{"compound": "film of RuP2(010) [Pnnm] on NiSi3P4(102) [I-42m]", "method": "r2SCAN+rVV10 with HSE06 band edges", "ΔE_v (RuP2 relative to NiSi3P4) [eV]": -0.73, "ΔE_c (RuP2 relative to NiSi3P4) [eV]": -0.60}
{"compound": "Fm-3m NdSe(100) on I4/mmm In(001)", "method": "r2SCAN+rVV10", "work per unit area to separate the interface into two free surfaces [J/m^2]": 1.15, "minimum distance across the interface d_min [angstrom]": 3.29, "work function difference (NdSe minus In) [eV]": -1.57}
{"compound": "Al2O3 with a GaLu overlayer", "method": "r2SCAN with HSE06 band edges", "remark": "a learned potential made the glass; doubtful", "p-type barrier height [eV]": 4.854}
{"compound": "SiO0.44N1.04 gate dielectric on 3C-SiC", "method": "r2SCAN with hybrid band edges", "remark": "a learned potential made the glass; this method failed its lab check", "conduction band discontinuity (barrier for electrons) [eV]": 3.211, "valence band discontinuity (barrier for holes) [eV]": 0.356}
{"compound": "Au(111)/Si3N4(10−10) (β-silicon nitride type)", "method": "r2SCAN+rVV10", "remark": "this method failed its lab check", "reversible work per unit area to separate the interface into two free surfaces [J/m^2]": 1.53, "work of adhesion (lesser of the work of separation and twice the metal surface energy) [J/m^2]": 1.53, "wetting angle [°]": 76}
{"compound": "WSi2(001) [I4/mmm] covered by HfO2(001) [P42/nmc] (distorted by relaxation)", "method": "r2SCAN+rVV10", "remark": "this method missed its lab check", "static dielectric constant κ of the film's parent bulk crystal perpendicular to the interface": 16.9, "optical dielectric constant of the film's bulk crystal along the film normal": 4.48}
{"compound": "YSi on c-BN(001)", "method": "r²SCAN", "energy per unit interface area [J/m^2]": 3.18}
{"compound": "AlxGa1−xAs (x = 0.5625)/AlxGa1−xAs (x = 0.6875) heterojunction, strained to GaAs (001)", "method": "HSE06 + SOC", "ΔE_c (Al0.6875Ga0.3125As relative to Al0.5625Ga0.4375As) [eV]": -0.072, "ΔE_v (Al0.5625Ga0.4375As relative to Al0.6875Ga0.3125As) [eV]": 0.070, "calculated band gap of Al0.5625Ga0.4375As [eV]": 1.956, "calculated band gap of Al0.6875Ga0.3125As [eV]": 1.954}